Computed values

Formula & Space group & Method & Modulus of elasticity in shear [GPa] & Tensile modulus [GPa] \\
\hline
(C4H6O4)(CH4ON2) & C2/c & r2SCAN+rVV10 & 8 & 22 \\
triclinic B1 Be1 Li1 O3 & P$\bar{1}$, no. 2 & r2SCAN meta-GGA & 54 & 138 \\
orthorhombic B1 Fe1 Si1 & Pnnm, no. 58 & r2SCAN meta-GGA & 101 & 248 \\
monoclinic Cl6 Li3 Sc1 & C2, no. 5 & r2SCAN meta-GGA & 14 & 34 \\